DFT results

SnTe in R-3m, No. 166, on the lattice of GeTe | DFT (PBEsol) | mean distance to the nearest neighbour 2.972 Å | mean distance from the Sn site to its 6 nearest neighbours 2.972 Å
Nb<sub>8</sub>Ni<sub>2</sub>AlSi in P422, No. 89, on the lattice of Nb8Ni2SnSi | DFT (PBEsol) | mean distance to the nearest neighbour 2.578 Å | mean distance from the Al site to its 10 nearest neighbours 2.703 Å
ordered Ta<sub>0.5</sub>Nb<sub>0.5</sub>O<sub>2</sub> in P-42<sub>1</sub>m, No. 113, +0.75% shear strain between [001] and [100] | DFT (PBE) | mean distance to the nearest neighbour 2.027 Å | shortest distance from Ta to its first shell of neighbours 2.025 Å | longest distance from Ta to its first shell of neighbours 2.071 Å
ordered Mg<sub>0.25</sub>Hg<sub>0.75</sub>Se in Pm, No. 6, on the lattice of MgHg3S4 | r2SCAN meta-GGA | mean distance to the nearest neighbour 2.510 Å | mean distance from the Se site to its 4 nearest neighbours 2.577 Å
RuAl<sub>2</sub> in Fddd, No. 70, +2% uniaxial strain along [100], other dimensions held | r2SCAN meta-GGA | mean distance to the nearest neighbour 2.578 Å | shortest distance from Ru to its first shell of neighbours 2.578 Å | longest distance from Ru to its first shell of neighbours 2.764 Å
CuMnCl<sub>4</sub> in Cmmm, No. 65 | DFT (PBEsol) (remark: doubtful) | mean distance to the nearest neighbour 2.390 Å | lattice constant a 7.910 Å | lattice constant b 8.495 Å | lattice constant c 3.556 Å
CaO<sub>2</sub> in I4/mmm, No. 139, on the lattice of SrO2 | r2SCAN meta-GGA | mean distance to the nearest neighbour 1.870 Å | mean distance from the Ca site to its 10 nearest neighbours 2.613 Å
ferroelectric NaNO<sub>2</sub>, +4.5% shear strain between [001] and [100] | DFT (PBEsol) | mean distance to the nearest neighbour 1.565 Å | shortest distance from O to its first shell of neighbours 1.267 Å | longest distance from O to its first shell of neighbours 1.267 Å
MoTe<sub>2</sub>, sheet, -1.2% biaxial strain in its plane | DFT (PBE) | mean distance to the nearest neighbour 2.722 Å | height between the outermost atoms 3.645 Å | shortest distance from Te to its first shell of neighbours 2.722 Å | longest distance from Te to its first shell of neighbours 2.722 Å
InTe, sheet, on the lattice of InSe | DFT (PBEsol) | mean distance to the nearest neighbour 2.764 Å | height between the outermost atoms 5.848 Å | mean distance from the Te site to its 3 nearest neighbours 2.779 Å
Al<sub>4</sub>N<sub>3</sub>Sb in P3m1, No. 156 | r2SCAN+D3(BJ) | mean distance to the nearest neighbour 2.062 Å | lattice constant a 3.133 Å | mean distance from the Sb site to its first shell of neighbours 2.966 Å
W4S5Se3 in P3m1, -1.5% biaxial strain in the (0001) plane, other dimensions held | PBE+D3(BJ) | mean distance to the nearest neighbour 2.441 Å | shortest distance from Se to its first shell of neighbours 2.512 Å | longest distance from Se to its first shell of neighbours 2.519 Å
NaBiS<sub>2</sub> in I4<sub>1</sub>/amd, No. 141, +2.4% uniaxial strain along [100], other dimensions held | DFT-LDA | mean distance to the nearest neighbour 2.780 Å | shortest distance from S to its first shell of neighbours 2.771 Å | longest distance from S to its first shell of neighbours 2.947 Å
InAsS<sub>4</sub>, sheet, +2% biaxial strain in its plane | DFT (PBE) | mean distance to the nearest neighbour 2.469 Å | height between the outermost atoms 2.870 Å | shortest distance from As to its first shell of neighbours 2.405 Å | longest distance from As to its first shell of neighbours 2.490 Å
HfS<sub>2</sub>, sheet | DFT (PBEsol) | mean distance to the nearest neighbour 2.527 Å | height between the outermost atoms 2.890 Å | lattice constant a 3.590 Å | mean distance from the Hf site to its 6 nearest neighbours 2.527 Å
NbSSe, sheet, +1.5% uniaxial strain in its plane, at right angles to a shortest lattice vector | DFT (PBE) | mean distance to the nearest neighbour 2.526 Å | height between the outermost atoms 3.221 Å | shortest distance from Nb to its first shell of neighbours 2.478 Å | longest distance from Nb to its first shell of neighbours 2.637 Å | transverse strain in the plane -0.505 %
MoSeTe in P2<sub>1</sub>/m, No. 11, +1.6% biaxial strain in the (001) plane, other dimensions held | PBE+D3(BJ) | mean distance to the nearest neighbour 2.614 Å | shortest distance from Mo to its first shell of neighbours 2.504 Å | longest distance from Mo to its first shell of neighbours 2.851 Å
ordered Hf<sub>0.25</sub>Ti<sub>0.75</sub>O<sub>2</sub> in Pmmm, No. 47, +1.6% uniaxial strain along [010], other dimensions held | r2SCAN meta-GGA | mean distance to the nearest neighbour 1.981 Å | shortest distance from Ti to its first shell of neighbours 1.955 Å | longest distance from Ti to its first shell of neighbours 2.045 Å
CoRu<sub>3</sub>Ni<sub>2</sub>Si<sub>3</sub> in P3m1, No. 156, on the lattice of CoPt3Ni2Si3 | DFT (PBE) | mean distance to the nearest neighbour 2.401 Å | mean distance from the Ru site to its 7 nearest neighbours 2.514 Å
ordered AlTa<sub>0.5</sub>Nb<sub>0.5</sub>O<sub>4</sub> in C2/m, No. 12, on the lattice of V2TaNbO8 | DFT (PBE) | mean distance to the nearest neighbour 1.992 Å | mean distance from the Al site to its 6 nearest neighbours 1.999 Å
SiGe7 in Amm2, +2% uniaxial strain along [010], other dimensions held | DFT (PBE) | mean distance to the nearest neighbour 2.483 Å | shortest distance from Ge to its first shell of neighbours 2.469 Å | longest distance from Ge to its first shell of neighbours 2.526 Å
NbN in P6<sub>3</sub>/mmc, No. 194, on the lattice of MoN | DFT (PBEsol) | mean distance to the nearest neighbour 2.157 Å | mean distance from the Nb site to its 6 nearest neighbours 2.157 Å
AgCu<sub>2</sub>Sn in Pm, No. 6, +1.6% uniaxial strain along [010], other dimensions held | DFT-LDA | mean distance to the nearest neighbour 2.640 Å | shortest distance from Cu to its first shell of neighbours 2.565 Å | longest distance from Cu to its first shell of neighbours 3.119 Å
CuAu-ordered Ga2SbAs in P-4m2, +1.6% biaxial strain in the (110) plane, other dimensions held | DFT (PBE) | mean distance to the nearest neighbour 2.597 Å | shortest distance from Sb to its first shell of neighbours 2.680 Å | longest distance from Sb to its first shell of neighbours 2.680 Å
In<sub>2</sub>GaN<sub>3</sub> in Pm, No. 6, +2.4% uniaxial strain along [010], other dimensions held | DFT (PBEsol) | mean distance to the nearest neighbour 2.048 Å | shortest distance from Ga to its first shell of neighbours 1.966 Å | longest distance from Ga to its first shell of neighbours 2.040 Å
delta-VN, on the lattice of VC | DFT-LDA | mean distance to the nearest neighbour 2.044 Å | mean distance from the N site to its 6 nearest neighbours 2.044 Å
CdS in P3<sub>2</sub>21, No. 154, on the lattice of HgS | rev-vdW-DF2 | mean distance to the nearest neighbour 2.625 Å | mean distance from the Cd site to its 2 nearest neighbours 2.625 Å
ZrTiVN<sub>3</sub> in P3m1, No. 156, on the lattice of ZrTiNbN3 | DFT (PBEsol) | mean distance to the nearest neighbour 2.167 Å | mean distance from the V site to its 6 nearest neighbours 2.141 Å
HfW2VO8 in P-4m2, on the lattice of HfTi2VO8 | r2SCAN meta-GGA | mean distance to the nearest neighbour 1.946 Å | mean distance from the W site to its 6 nearest neighbours 1.971 Å
K3P in P63/mmc, +5.4% shear strain between [1-100] and [0001] | DFT (PBE) | mean distance to the nearest neighbour 3.308 Å | shortest distance from P to its first shell of neighbours 3.296 Å | longest distance from P to its first shell of neighbours 3.845 Å
ZrNbC2 in R-3m, on the lattice of TiNbC2 | DFT (PBEsol) | mean distance to the nearest neighbour 2.172 Å | mean distance from the Zr site to its 6 nearest neighbours 2.219 Å
ordered Ta<sub>0.5</sub>Nb<sub>0.5</sub>S<sub>4</sub> in P422, No. 89, +1.2% shear strain between [100] and [001] | r2SCAN meta-GGA | mean distance to the nearest neighbour 2.244 Å | shortest distance from Nb to its first shell of neighbours 2.561 Å | longest distance from Nb to its first shell of neighbours 2.577 Å